1. Cu_6 cluster on the clean GaN(10-10) surface, minimum-energy configuration found, non-reacted with the surface: HSE06+D3(BJ)//r2SCAN+rVV10 (remark: the same calculation in r2SCAN+rVV10 missed its lab check) cluster binding energy per atom vs. separated adatoms on the surface (positive = bound) 0.71 eV, E_b/n relative to isolated gas-phase atoms (positive = bound) 2.86 eV, energy required to break up into separate 4- and 2-atom clusters on the surface 1.08 eV
2. CH2C(O)O* on Pt(111): rev-vdW-DF2 nearest-neighbour C_ads–Pt_surf distance 2.12 Å, nearest-neighbour O_ads–Pt_surf distance 2.10 Å, C–H bond length in the adsorbate 1.09 Å, C–C bond length in the adsorbate 1.47 Å, C–O bond length in the adsorbate 1.30 Å